Computed values

When the reaction CHCNH* → CNH* + CH* on Rh(111) is calculated with harmonic transition-state theory on rev-vdW-DF2 (remark: this method missed its lab check on barriers), the log10 kf(200 °C) in s⁻¹ is 5.8, the log10 kf(300 °C) in s⁻¹ is 7.1, the log10 kf(400 °C) in s⁻¹ is 8.1 and the common logarithm of the rate constant of the back reaction in s⁻¹ per site, at 300 °C and unit coverages is 0.9. When the reaction WOCl4* + SiCl3* → WOCl3* + SiCl4* on Si-terminated tetragonal WSi2(112) is calculated with harmonic transition-state theory on RPBE//rev-vdW-DF2 (remark: a lower path, on which other bonds change too, may exist; the barrier may be far too high, as the path may not begin at the reactant's lowest pose; further bonds break past the saddle), the log10 of the forward rate constant in site⁻¹ s⁻¹ at 200 °C and unit coverages is -19.2, the log10 of the forward rate constant in site⁻¹ s⁻¹ at 300 °C and unit coverages is -13.7 and the log10 of the forward rate constant in site⁻¹ s⁻¹ at 400 °C and unit coverages is -9.7. When the reaction cyclo[C(CC)CCH(O)CHCHCH]* + O* → cyclo[C(CC)CCH(O)CCHCH]* + OH* on Mo(111) is calculated with harmonic transition-state theory on RPBE//rev-vdW-DF2, the log10 of the forward rate constant in site⁻¹ s⁻¹ at 200 °C and unit coverages is -4.5, the log10 of the forward rate constant in site⁻¹ s⁻¹ at 300 °C and unit coverages is -1.5, the log10 of the forward rate constant in site⁻¹ s⁻¹ at 400 °C and unit coverages is 0.7 and the common logarithm of the rate constant of the back reaction in s⁻¹ per site, at 300 °C and unit coverages is 5.6. When the reaction CoCp(CO)2* + H* → Co(CO)2* + CpH* on Al/Co-terminated CoAl(110) is calculated with harmonic transition-state theory on optB88-vdW//rev-vdW-DF2 (remark: the same calculation in rev-vdW-DF2 missed its lab check on barriers; the program warned about an electronic state; only an estimate, as no saddle converged), the log10 of the forward rate constant in site⁻¹ s⁻¹ at 200 °C and unit coverages is 0.2, the log10 of the forward rate constant in site⁻¹ s⁻¹ at 300 °C and unit coverages is 2.8 and the log10 of the forward rate constant in site⁻¹ s⁻¹ at 400 °C and unit coverages is 4.6. When Me-amd loss from adsorbed Al(Me-amd)Cl2, giving AlCl2* + Me-amd*, on Al/Rh-terminated RhAl(110) (Me-amd: N,N'-dimethylacetamidinate) is calculated with harmonic transition-state theory on optB88-vdW//rev-vdW-DF2 (remark: the same calculation in rev-vdW-DF2 missed its lab check on barriers), the log10 kf(200 °C) in s⁻¹ is 11.8, the log10 kf(300 °C) in s⁻¹ is 12.1, the log10 kf(400 °C) in s⁻¹ is 12.2 and the log10 of the reaction probability per gas-surface collision at 300 °C is 0.0. When Al(C2H5)2(ads) → Al(C2H5)(ads) + C2H5(ads) on Al3Ti(110) with Al termination is calculated with harmonic transition-state theory on r²SCAN+rVV10//rev-vdW-DF2 (remark: the same calculation in rev-vdW-DF2 missed its lab check on barriers; no saddle, as the path falls straight to the products), the log10 kf(200 °C) in s⁻¹ is 12.5, the log10 kf(300 °C) in s⁻¹ is 12.5, the log10 kf(400 °C) in s⁻¹ is 12.4 and the common logarithm of the rate constant of the back reaction in s⁻¹ per site, at 300 °C and unit coverages is 12.4. When the step in which adsorbed TiNBr2 and adsorbed H react to give adsorbed TiNBr and adsorbed HBr on N/Ti-terminated TiN(100) is calculated with harmonic transition-state theory on optB88-vdW//rev-vdW-DF2 (remark: the same calculation in rev-vdW-DF2 missed its lab check on barriers; freeing the products takes more than this barrier; only an estimate, as no saddle converged; a reactant or product has no intact minimum), the log10 of the forward rate constant in site⁻¹ s⁻¹ at 200 °C and unit coverages is -9.6, the log10 of the forward rate constant in site⁻¹ s⁻¹ at 300 °C and unit coverages is -5.5 and the log10 of the forward rate constant in site⁻¹ s⁻¹ at 400 °C and unit coverages is -2.5. We ran harmonic transition-state theory on RPBE//rev-vdW-DF2 on Cl loss from SiBrCl3* to give SiBrCl2* and Cl* on Si-terminated C49-TiSi2(021) (a axis shortest, b axis longest) (remark: the reactant is unbound in this method, so this means little) and found that its log10 kf(200 °C) in s⁻¹ is 2.1, its log10 kf(300 °C) in s⁻¹ is 3.9 and its log10 kf(400 °C) in s⁻¹ is 5.2. When the reaction Ru(cyclo[CCHCHCHCH])(Cp)* → Ru(Cp)* + cyclo[CCHCHCHCH]* on Ru(10-11) is calculated with harmonic transition-state theory on optB88-vdW//rev-vdW-DF2 (remark: the same calculation in rev-vdW-DF2 missed its lab check on barriers), the log10 kf(200 °C) in s⁻¹ is 6.5, the log10 kf(300 °C) in s⁻¹ is 7.6, the log10 kf(400 °C) in s⁻¹ is 8.4 and the common logarithm of the rate constant of the back reaction in s⁻¹ per site, at 300 °C and unit coverages is 7.0. When CH3C(N)CH2O* → CH3C(N)CHO* + H* on Cu(111) is calculated with harmonic transition-state theory on r²SCAN+rVV10//rev-vdW-DF2 (remark: the same calculation in rev-vdW-DF2 missed its lab check on barriers), the log10 kf(200 °C) in s⁻¹ is 4.0, the log10 kf(300 °C) in s⁻¹ is 5.5, the log10 kf(400 °C) in s⁻¹ is 6.6 and the common logarithm of the rate constant of the back reaction in s⁻¹ per site, at 300 °C and unit coverages is 6.4. When the reaction RuCl(CO)* → Ru(CO)* + Cl* on Al-terminated RuAl(100) is calculated with harmonic transition-state theory on r²SCAN+rVV10//rev-vdW-DF2 (remark: the same calculation in rev-vdW-DF2 missed its lab check on barriers), the log10 kf(200 °C) in s⁻¹ is 7.5, the log10 kf(300 °C) in s⁻¹ is 8.4, the log10 kf(400 °C) in s⁻¹ is 9.1 and the common logarithm of the rate constant of the back reaction in s⁻¹ per site, at 300 °C and unit coverages is 8.7. When the reaction SiH4* → SiH3* + H* on Si-terminated CoSi2(111) precovered with 3.6 CO per nm² (1.12 nm² cell) is calculated with harmonic transition-state theory on r²SCAN+rVV10//rev-vdW-DF2 (remark: the same calculation in rev-vdW-DF2 missed its lab check on clean surfaces' barriers), the log10 kf(200 °C) in s⁻¹ is 5.9, the log10 kf(300 °C) in s⁻¹ is 6.9, the log10 kf(400 °C) in s⁻¹ is 7.6, the common logarithm of the rate constant of the back reaction in s⁻¹ per site, at 300 °C and unit coverages is 2.7 and the log10(sr) at 300 °C, with sr the reactive sticking coefficient without blocking by the layer is -4.9. We ran harmonic transition-state theory on r²SCAN+rVV10//rev-vdW-DF2 on the reaction IrO(CH2CHCH2)* → IrO* + CH2CHCH2* on Ir(111) (remark: the same calculation in rev-vdW-DF2 missed its lab check on barriers) and found that its log10 kf(200 °C) in s⁻¹ is 8.5, its log10 kf(300 °C) in s⁻¹ is 9.3, its log10 kf(400 °C) in s⁻¹ is 9.8 and its common logarithm of the rate constant of the back reaction in s⁻¹ per site, at 300 °C and unit coverages is 2.6. We ran harmonic transition-state theory on rev-vdW-DF2 on the reaction CH3OH* → CH2OH* + H* on Al/Sc-terminated Al3Sc(111) (remark: this method missed its lab check on barriers) and found that its log10 kf(200 °C) in s⁻¹ is -1.7, its log10 kf(300 °C) in s⁻¹ is 0.7, its log10 kf(400 °C) in s⁻¹ is 2.4, its common logarithm of the rate constant of the back reaction in s⁻¹ per site, at 300 °C and unit coverages is 1.9 and its log10 of the reaction probability per gas-surface collision at 300 °C is -7.6. We ran harmonic transition-state theory on rev-vdW-DF2 on the reaction SiCl2I2* → SiCl2I* + I* on Si-terminated TiSi(210) (axes b < c < a) (remark: this method missed its lab check on barriers; an adsorbate has partly split; the barrier may be too low, as DFT didn't follow the whole path; it probably has a faster way to split) and found that its log10 kf(200 °C) in s⁻¹ is 11.8, its log10 kf(300 °C) in s⁻¹ is 11.9 and its log10 kf(400 °C) in s⁻¹ is 12.0. When the reaction MoNCl2* + H* → MoNCl* + HCl* on Mo/N-terminated β-Mo2N(001) is calculated with harmonic transition-state theory on r²SCAN+rVV10//rev-vdW-DF2 (remark: the same calculation in rev-vdW-DF2 missed its lab check on barriers; probably too high; no saddle, and the path may rise further), the log10 of the forward rate constant in site⁻¹ s⁻¹ at 200 °C and unit coverages is -11.8, the log10 of the forward rate constant in site⁻¹ s⁻¹ at 300 °C and unit coverages is -7.1, the log10 of the forward rate constant in site⁻¹ s⁻¹ at 400 °C and unit coverages is -3.8 and the common logarithm of the rate constant of the back reaction in s⁻¹ per site, at 300 °C and unit coverages is 8.1. We ran harmonic transition-state theory on optB88-vdW//rev-vdW-DF2 on the reaction SiClCH2CHCH2(a) → SiCH2CHCH2(a) + Cl(a) on δ-Ni2Si(100), Ni termination, b < a < c axis convention (remark: the same calculation in rev-vdW-DF2 missed its lab check on barriers) and found that its log10 kf(200 °C) in s⁻¹ is 9.1, its log10 kf(300 °C) in s⁻¹ is 9.8, its log10 kf(400 °C) in s⁻¹ is 10.2 and its common logarithm of the rate constant of the back reaction in s⁻¹ per site, at 300 °C and unit coverages is 8.2. We ran harmonic transition-state theory on r²SCAN+rVV10//rev-vdW-DF2 on the reaction SiCl2* → SiCl* + Cl* on Ni(111) (remark: the same calculation in rev-vdW-DF2 missed its lab check on barriers) and found that its log10 kf(200 °C) in s⁻¹ is 10.9, its log10 kf(300 °C) in s⁻¹ is 11.1, its log10 kf(400 °C) in s⁻¹ is 11.3, its common logarithm of the rate constant of the back reaction in s⁻¹ per site, at 300 °C and unit coverages is 5.8 and its log10 of the reaction probability per gas-surface collision at 300 °C is 0.0. When the elementary step *SiN(CH3)2 → *N(CH3)2 + *Si on the Co/Si-terminated (100) facet of CoSi is calculated with harmonic transition-state theory on rev-vdW-DF2 (remark: this method missed its lab check on barriers; no saddle was found on the path), the log10 kf(200 °C) in s⁻¹ is 11.2, the log10 kf(300 °C) in s⁻¹ is 11.8, the log10 kf(400 °C) in s⁻¹ is 12.2 and the common logarithm of the rate constant of the back reaction in s⁻¹ per site, at 300 °C and unit coverages is 9.7. When hydrogen transfer from adsorbed CH2CCH to the Si-terminated (10-11) surface of hexagonal MoSi2 to form adsorbed CHCCH is calculated with harmonic transition-state theory on RPBE//rev-vdW-DF2, the log10 kf(200 °C) in s⁻¹ is 7.1, the log10 kf(300 °C) in s⁻¹ is 8.1, the log10 kf(400 °C) in s⁻¹ is 8.8 and the common logarithm of the rate constant of the back reaction in s⁻¹ per site, at 300 °C and unit coverages is 6.4. When loss of one H atom from adsorbed AlH3F to the surface, forming AlH2F* and H*, on Al-terminated Al3Ta(110) is calculated with harmonic transition-state theory on RPBE//rev-vdW-DF2 (remark: only an estimate, as no saddle converged), the log10 kf(200 °C) in s⁻¹ is 13.0, the log10 kf(300 °C) in s⁻¹ is 13.1, the log10 kf(400 °C) in s⁻¹ is 13.1 and the common logarithm of the rate constant of the back reaction in s⁻¹ per site, at 300 °C and unit coverages is 12.9. When the reaction AlH2I* → AlHI* + H* on Al-terminated θ-CuAl2(001) is calculated with harmonic transition-state theory on RPBE//rev-vdW-DF2, the log10 kf(200 °C) in s⁻¹ is 11.1, the log10 kf(300 °C) in s⁻¹ is 11.4, the log10 kf(400 °C) in s⁻¹ is 11.7, the common logarithm of the rate constant of the back reaction in s⁻¹ per site, at 300 °C and unit coverages is 12.0 and the log10 of the reaction probability per gas-surface collision at 300 °C is 0.0. We ran harmonic transition-state theory on RPBE//rev-vdW-DF2 on CCN(ads) → C2(ads) + N(ads) on Si-terminated PtSi(011) (axes b < a < c) (remark: the surface itself rearranges) and found that its log10 kf(200 °C) in s⁻¹ is -23.2, its log10 kf(300 °C) in s⁻¹ is -16.8, its log10 kf(400 °C) in s⁻¹ is -12.4 and its common logarithm of the rate constant of the back reaction in s⁻¹ per site, at 300 °C and unit coverages is -0.3.